{"compound": "baddeleyite-type TiO2", "space_group": "P21/c", "method": "PBE0", "computed smallest direct gap [eV]": 4.571, "measured": "TiO2 (anatase, I41/amd): smallest direct gap = 3.5 eV"}